We ran one-shot HSE06 on r2SCAN+rVV10 orbitals and geometries on an unsupported 6-cation-layer (001) slab cleaved from ferroelectric o-HfO₂ (Pca21) (polar axis [001], 2 H₂O added to each side of the 26 Å² surface cell, positive and negative refer to the as-cut polarization) (remark: not checked against measurements; the film left that phase as it relaxed, and what it became depends on the search; sensitive to the arrangement of H; the k-mesh can miss a band edge) and found that its IE (positive polar face) is 5.63 eV and its IP (P⁻ surface) is 6.08 eV.
We ran one-shot HSE06 on r2SCAN+rVV10 orbitals and geometries on a free-standing (-111) slab of monoclinic (P21/c) ZrO₂ with 6 cation layers (dysprosium doping in the second cation plane, 2 Dy in place of Zr plus 1 O vacancy per 44 Å², bare surfaces) (remark: not checked against measurements; includes a move of the O vacancy to the surface; the k-mesh can miss a band edge; 4f levels left out) and found that its ionization energy of the surface near the dopants is 7.20 eV, its ionization energy I of the face farther from the dopants is 7.59 eV, its electron affinity (EA) at the face closest to the dopants is 1.96 eV, its χ (surface far from the dopants) is 2.36 eV and its computed E_gap (counting any surface states) is 5.2 eV.
When a free-standing (-111) slab of monoclinic (P21/c) Hf₀.₅Zr₀.₅O₂ with 6 cation layers (alternating Hf and Zr layers, bare, 2 Lu and 1 V_O per 44 Å² cell with Lu substituted for Hf, dopants in the second cation layer) is calculated with one-shot HSE06 on r2SCAN+rVV10 orbitals and geometries (remark: not checked against measurements; includes a move of the O vacancy to the surface; the k-mesh can miss a band edge; 4f levels left out), the ionization energy of the surface near the dopants is 6.81 eV, the ionization energy I of the face farther from the dopants is 7.57 eV, the electron affinity (EA) at the face closest to the dopants is 1.71 eV, the χ (surface far from the dopants) is 2.47 eV and the computed E_gap (counting any surface states) is 5.1 eV.
When an unsupported 6-cation-layer (001) slab cleaved from ferroelectric o-Hf₀.₅Zr₀.₅O₂ (Pca21) (polar axis c, Hf and Zr in alternate planes, 1×2 cell, with 2 × (OH⁻ added on the positive face and H⁺ added on the negative face), doped with 1 Ce for Hf per 53 Å² cell, dopants in the outermost cation layer at the polarization's negative face) is calculated with r2SCAN+rVV10 (remark: not checked against measurements; sensitive to the arrangement of H; the k-mesh can miss a band edge), the IE (positive polar face) is 6.76 eV, the IP (P⁻ surface) is 6.33 eV, the electron affinity (positive polarization face) is 4.73 eV, the EA (negative polar face) is 4.30 eV and the computed E_gap (counting any surface states) is 2.0 eV.